Computed values

Crystal, Space group, Theory, E_above_hull [meV/atom], Crystal binding energy relative to isolated atoms [eV/atom], Mass per unit volume [g cm⁻³]
C4H4B2N20, "P-1, #2", r2SCAN+rVV10, 525, 4.72, 1.71